| compound | space group | theory | lowest zone-centre optic mode frequency (negative when imaginary) [cm-1] |
|---|---|---|---|
| BaTiPb2O6 | P4mm | HSE06 | -66.02 |